{"formula": "ferroelectric orthorhombic HfO2", "case": "H_i-Ta_Hf associate, C1 geometry, q = -1", "xc": "PBEsol at r2SCAN's lattice", "bond length H-Ta (at the defect) [Å]": 1.826}